Simulation summary

compound & symmetry & system & method & remark & result \\
\hline
W$_{3}$GeSi$_{5}$ & Imm2 & biaxial ε$_{∥}$ = -1.6%, (001) plane & WC & - & computed band gap 0.0 eV \\
SrB6 & Pm-3m & - & SevenNet-l3i5 (machine-learned potential) & - & lowest optical phonon at the zone centre (negative if imaginary) 172.7 cm⁻¹ \\
HfSn2S5Se & P3m1 & - & r2SCAN & - & hole mass (harmonic mean over directions) 0.583 m_e \\
PbSi$_{7}$ & Cm & - & PBEsol & - & computed band gap 0.0 eV \\
TiPtSi$_{2}$ & Pmmm & -3.6% uniaxial strain parallel to [010] & PBEsol & - & longest distance from Si to its first shell of neighbours 2.844 Å; mean transverse strain 1.990 % \\
NiIn2 & P-3m1 & - & PBE & without LO-TO splitting & highest zone-center phonon frequency 194 cm-1 \\
EuSiCO & P3m1 & - & LAK & - & density of states within about 0.2 eV of the Fermi level 0.793 states/eV per atom; mean Fermi velocity 1.840 10⁵ m/s; spin polarisation near the Fermi level 68.54 %; largest spin moment on one atom 6.067 μB \\
CaMgAsI & Pmm2 & - & PBE & - & formation energy -0.9 eV/atom \\
Na2BeSiO4 & Pc & - & MACE-MPA-0 (machine-learned potential) & without LO-TO splitting & highest zone-center phonon frequency 976 cm-1 \\
InGaAlP$_{3}$ & P3m1 & biaxial ε$_{∥}$ = +1%, (0001) plane & GFN1-xTB (tight binding) & - & energy relative to the unstrained cell 1.877 meV/atom; mean in-plane stress, positive in tension 1.304 GPa \\
ordered Mg$_{0.75}$Zn$_{0.25}$O & Pm-3m & +1.2% [001]/[110] shear strain & PET-OMAD-S (machine-learned potential) & - & energy relative to the unstrained cell 0.577 meV/atom; shear stress 1.628 GPa \\
AlW$_{3}$ & Fm-3m & - & SevenNet-0 (machine-learned potential) & - & volume 16 Å³/atom \\